First-principles data

## amorphous InGaO_x (In/Ga = 1/1), Ga atom (bonded to 5 O at 1.83 to 2.20 Å), defect-free quenched configuration #3
HSE06 on r2SCAN geometries results
remark: such values missed their lab check; a learned potential made the glass
quadrupole coupling C_Q of ⁷¹Ga: -18.5 MHz

## amorphous In-Ga-Zn oxide (In:Ga:Zn = 4:2:3), Ga atom (neighbours O at 1.82, 1.85 and 1.92 Å; H at 1.60 Å; nearest metal Zn at 2.84 Å; 1.6 Å from the defect) at an O vacancy holding one H (charge -1; as H on metal; the missing O was bonded to 1 In, 1 Ga and 2 Zn; nearest metals Ga at 1.7 Å, Zn at 2.1 Å, In at 2.5 Å, Zn at 2.9 Å and Zn at 3.5 Å)
DFT (r2SCAN) results
remark: such values missed their lab check; a learned potential made the glass; it may ionize in a larger cell; metals trap two of the electrons, and in HSE06 such forms are almost never as stable as charge +1
quadrupole coupling C_Q of ⁷¹Ga: 22.7 MHz
field-gradient asymmetry η: 0.62

## amorphous InGaZnO4, Ga atom (bonded to 4 O; 3.75 Å from the defect) at interstitial H (charge +1; as a hydroxyl; nearest metals Zn at 2.4 Å, In at 2.7 Å, In at 2.9 Å, Zn at 2.9 Å and In at 2.9 Å)
LAK on r2SCAN geometries results
remark: such values missed their lab check; a learned potential made the glass; includes a lasting rearrangement of the glass; the sign means little, as η is near 1
quadrupole coupling C_Q of ⁷¹Ga: 11.7 MHz

## amorphous Ga2O3, Ga atom (bonded to 5 O; to 4 O without the defect; 3.34 Å from the defect) at an O vacancy holding one H (charge -1; as H on metal; the missing O was bonded to 3 Ga; nearest metals Ga at 1.6 Å, Ga at 1.6 Å, Ga at 2.1 Å, Ga at 3.3 Å and Ga at 3.4 Å)
LAK on r2SCAN geometries results
remark: such values missed their lab check; a learned potential made the glass; metals trap two of the electrons, and in HSE06 such forms are almost never as stable as charge +1
quadrupole coupling C_Q of ⁷¹Ga: 11.3 MHz